Iron incorporated on the nickel sublattice (Fe_Ni) in Hf3NiSi3 (C2/m) (1 of 6 replaced) was studied in HSEsol, where its average DOS within approximately ±0.4 eV of the Fermi level equals 0.323 states/eV per atom.

Cr (Im-3m) was studied in DFT-r2SCAN, where its average DOS within approximately ±0.4 eV of the Fermi level equals 0.684 states/eV per atom.